Simulation summary

According to HSE06 hybrid DFT, Ti at the Hf position paired with Al at the Hf position (TiHf–AlHf) in m-HfO2 (charge 0, spin 1/2, about C1 symmetry, nucleus: O with 1 Al at 2.10 Å, 1 Ti at 2.24 Å and 1 Hf at 2.26 Å, with the most spin) (remark: a lower, rearranged state exists) has a ¹⁷O A-tensor eigenvalue of smallest magnitude of 77.9 MHz, a ¹⁷O HFC principal value A_ii (second largest in magnitude) of 80.2 MHz, a principal component of A(¹⁷O) with the largest absolute value of -309 MHz and a core-polarization contribution to the ¹⁷O isotropic hyperfine coupling constant of 112 MHz.

According to HSE06 hybrid DFT, La at the Zr position paired with F at the O position (LaZr–FO) in zircon (ZrSiO4) (charge -1, spin 1/2, about Cs symmetry, nucleus: O with 1 Si at 1.60 Å, 1 Zr at 2.19 Å and 1 La at 2.32 Å, 2.19 Å from the atom with the most spin) (remark: this charge is never the stable one) has a ¹⁷O A-tensor eigenvalue of smallest magnitude of 1.10 MHz, a ¹⁷O HFC principal value A_ii (second largest in magnitude) of 2.78 MHz, a principal component of A(¹⁷O) with the largest absolute value of 2.97 MHz and a core-polarization contribution to the ¹⁷O isotropic hyperfine coupling constant of -0.23 MHz.

According to HSE06 hybrid DFT, Y on Ge's site in α-quartz GeO2 [P3121] (charge +1, spin 1, about C1 symmetry, nucleus: O with 1 Ge at 1.71 Å and 1 Y at 2.07 Å, 2.78 Å from the atom with the most spin) (remark: a lower, rearranged state exists; the ground state is unsure) has a ¹⁷O A-tensor eigenvalue of smallest magnitude of -6.09 MHz, a ¹⁷O HFC principal value A_ii (second largest in magnitude) of -6.41 MHz, a principal component of A(¹⁷O) with the largest absolute value of -15.6 MHz and a core-polarization contribution to the ¹⁷O isotropic hyperfine coupling constant of 2.40 MHz.

According to HSE06 hybrid DFT, Ag on Hf's site in HfZrO4 [Pc] (polar orthorhombic phase, Hf and Zr in alternate (001) planes, charge +1, spin 1, about C1 symmetry, nucleus: O with 2 Zr at 2.18 to 2.27 Å, 1 Hf at 2.24 Å, 1 O at 2.35 Å and 1 Ag at 2.52 Å, with the most spin) (remark: a lower, rearranged state exists) has a ¹⁷O A-tensor eigenvalue of smallest magnitude of 32.9 MHz, a ¹⁷O HFC principal value A_ii (second largest in magnitude) of 33.9 MHz, a principal component of A(¹⁷O) with the largest absolute value of -138 MHz and a core-polarization contribution to the ¹⁷O isotropic hyperfine coupling constant of 49.1 MHz.